* RbLiZnS2 (I-4m2, tetragonal): r²SCAN+rVV10 cell volume per atom 21.1 Å³/atom